| crystal | symmetry | system | method | remark | highest Γ-point phonon frequency [cm-1] |
|---|---|---|---|---|---|
| SrLaPSe | R3m, no. 160 | (0001) biaxial strain, ε = -0.8% | PBEsol | without LO-TO splitting | 245 |